formula & symmetry & method & result \\
\hline
monoclinic Al$_{2}$(Se$_{2}$O$_{5}$)(SeO$_{3}$)$_{2}$ & Pc, #7 & r2SCAN meta-GGA & per-axis rms displacement of Al atoms from equilibrium at 0 K 0.045 Å; per-axis rms displacement of Se atoms from equilibrium at 0 K 0.038 Å; per-axis rms displacement of O atoms from equilibrium at 0 K 0.059 Å \\
LiCa3OsO6 & R-3c & r2SCAN meta-GGA & per-axis rms displacement of Li atoms from equilibrium at 0 K 0.099 Å; per-axis rms displacement of Ca atoms from equilibrium at 0 K 0.047 Å; per-axis rms displacement of Os atoms from equilibrium at 0 K 0.026 Å; per-axis rms displacement of O atoms from equilibrium at 0 K 0.060 Å \\
NiGaAlO4 & Imma & r2SCAN+U & per-axis rms displacement of Ni atoms from equilibrium at 0 K 0.036 Å; per-axis rms displacement of Ga atoms from equilibrium at 0 K 0.034 Å; per-axis rms displacement of Al atoms from equilibrium at 0 K 0.042 Å; per-axis rms displacement of O atoms from equilibrium at 0 K 0.049 Å \\
Heusler Fe$_{2}$TiGe & - & r2SCAN meta-GGA & per-axis rms displacement of Fe atoms from equilibrium at 0 K 0.036 Å; per-axis rms displacement of Ti atoms from equilibrium at 0 K 0.037 Å; per-axis rms displacement of Ge atoms from equilibrium at 0 K 0.035 Å \\